ZnRh3Nb2 [P4/mmm, No. 123], (110) face, 8.1 Å film by PBEsol → DOS near EF (about ±0.2 eV) 0.874 states/eV per atom